KPt4O8 in C2/m, temperature: 300, mass of: K, mass: 1.0; Boltzmann equation in the hybrid HSE06, with K's mass set to 1; average phonon linewidth-to-frequency ratio at 300 K from the HSE06 Boltzmann transport equation with the mass of one element altered: 1.07 %; wave-like tunneling fraction of κ_L at 300 K from the HSE06 Boltzmann transport equation with one element's atomic mass altered: 0.39 %; four-phonon scattering fraction for heat-carrying phonons at 300 K (BTE, HSE06, one element's mass changed): 5.9 %; median mean free path for heat conduction at 300 K from the phonon Boltzmann equation with HSE06 and a modified mass for one element: 183.7 nm
tetragonal Ag2BeGeSe4 in I-4; HSE06; minimum direct CB1–CB2 splitting near the CBM (HSE06, up to 5 eV): 1.33 eV
scheelite-type CaMoO4 in I4_1/a; HSE06; magnetic moment per atom: 0.00 μ_B/atom
rhombohedral FLa2N in R-3m; r2SCAN; magnetic moment per atom: 0.00 μ_B/atom